crystal & method & reacting Mg-C bond length in reactant 1 [Å] & Mayer bond order of the reacting Mg-C bond in the first reactant & Hirshfeld partial charge on the Mg atom of the first reactant [e] & reacting H-O bond distance in reactant 2 [Å] & MBO(H–O) for the reacting bond in the second reactant \\
\hline
the gas-phase protolysis MgCp2 + CH3OH → Mg(CH3O)Cp + CpH & ωB97X-D3(BJ) & 2.32 & 1.33 & 0.49 & 0.96 & 0.98 \\